{"compound": "bare Mo(110) versus amorphous Si3N4 with 4.3 NH2 and 4.3 NH per nm²", "system": "initial uptake of MoCl5 after the inhibitor butanoic acid (100 Pa; a layer with a one-molecule gap in each cell wherever it stays), precursor at 10 Pa", "method": "transition-state theory on r²SCAN+rVV10 (no better than guessing on published processes)", "remark": "this method missed its lab check on sticking probabilities; first steps on ideal surfaces, not a film's selectivity; one patch of a glass that a learned potential made; the slab has a lower form; this approach missed its lab check on selectivity; uptake on Si3N4 is rough", "log10 of the uptake rate on Mo(110) over that on Si3N4 (250 °C)": 9.9}